Computed values

Compound  Case  Theory  Remark  Decadic logarithm of the uptake rate ratio r(W(110))/r(Si3N4) at 150 °C  Decadic logarithm of the uptake rate ratio r(W(110))/r(Si3N4) at 250 °C
bare W(110) vs. amorphous Si3N4 (4.3 nm⁻² NH2, 4.3 nm⁻² NH)  initial uptake of HfCl4 after the inhibitor 1,2,4-triazole (100 Pa; a full layer wherever it stays), precursor at 10 Pa  transition-state theory on optB88-vdW//r2SCAN+rVV10 (no better than guessing on published processes)  r2SCAN+rVV10 missed its lab check on sticking probabilities; first steps on ideal surfaces, not a film's selectivity; one patch of a glass that a learned potential made; the slab has a lower form; this approach missed its lab check on selectivity; uptake on Si3N4 may be too high; uptake on W(110) may be too high  0.0  -0.1